1. Cr4ZnGaC2 in P-6m2: r2SCAN modulus of elasticity in shear 87 GPa, elastic modulus 214 GPa